DFT results

monoclinic MgGeB<sub>2</sub>O<sub>6</sub> in C2/c, no. 15 / r2SCAN meta-GGA / C46: -12.2 GPa
hexagonal AuPdMg in P6<sub>3</sub>/mmc, no. 194 / r2SCAN meta-GGA / size of the Pd NMR quadrupolar coupling C<sub>Q</sub>: 91.1 MHz / highest NQR transition frequency for Pd: 27.3 MHz
orthorhombic PdIrRh in Pmmn, no. 59 / r2SCAN meta-GGA / interband imaginary permittivity ε″ at 0.5 eV: 217 / interband imaginary permittivity ε″ at 0.75 eV: 154 / interband imaginary permittivity ε″ at 1 eV: 86 / interband imaginary permittivity ε″ at 1.25 eV: 53 / interband imaginary permittivity ε″ at 1.5 eV: 42 / interband imaginary permittivity ε″ at 2 eV: 29
Ba3Bi2(PO4)4 in C2/c / r²SCAN shifted to the HSE06 gap / direct absorption onset at α = 1 μm⁻¹: 5.60 eV / calculated absorption onset energy minus bandgap: 0.06 eV / direct absorption onset at α = 10 μm⁻¹: 5.77 eV / linear absorption coefficient (direct transitions, 589 nm): 0.00 per μm / photovoltaic efficiency limit of a 0.5 μm film from direct optical transitions: 0.0 %
orthorhombic CrNb<sub>3</sub>B<sub>7</sub> in Cmcm, no. 63 / r2SCAN meta-GGA / mean atoms-in-molecules (AIM) basin volume for Nb: 12.0 Å^3 / mean atoms-in-molecules (AIM) basin volume for Cr: 8.2 Å^3 / mean atoms-in-molecules (AIM) basin volume for B: 8.2 Å^3
CaAgAl3 in I4mm / r2SCAN meta-GGA / N(E<sub>F</sub>): 0.38 per eV per atom
orthorhombic Au<sub>3</sub>Mg<sub>5</sub>Ca<sub>2</sub> in Cmc2<sub>1</sub>, no. 36 / r2SCAN meta-GGA (remark: metallic, and in good metals electrons carry most of the heat) / K/G: 2.71 / longitudinal sound velocity v<sub>L</sub>: 3.69 km s⁻¹ / transverse sound velocity: 1.83 km s⁻¹ / mean sound velocity v<sub>m</sub>: 2.06 km s⁻¹ / Debye temp.: 217 K / minimum lattice thermal conductivity: 0.51 W/(m K)
orthorhombic InTh in Pbcm, no. 57 / r2SCAN meta-GGA / partial DOS of Th 6d states at E<sub>F</sub> per eV and Th atom: 0.90 / partial DOS of Th 5f states at E<sub>F</sub> per eV and Th atom: 0.25 / partial DOS of In 5s states at E<sub>F</sub> per eV and In atom: 0.019 / partial DOS of In 5p states at E<sub>F</sub> per eV and In atom: 0.38